First-principles data

r²SCAN predicts that W$_{2}$NbZrC$_{2}$ (space group Pm) has a formation energy from the elements of -0.40 eV atom⁻¹.
WC predicts that Sr3BN3 (space group P4/mmm) has a formation energy from the elements of -1.03 eV atom⁻¹.
PET-MAD-S 1.6 (machine-learned potential) gives Zn$_{6}$S$_{5}$Se (space group C2/m) a formation energy from the elements of -0.68 eV atom⁻¹.
r²SCAN+rVV10 predicts that TiSn$_{2}$Te$_{6}$ (space group C2/m) has a formation energy from the elements of -0.35 eV atom⁻¹.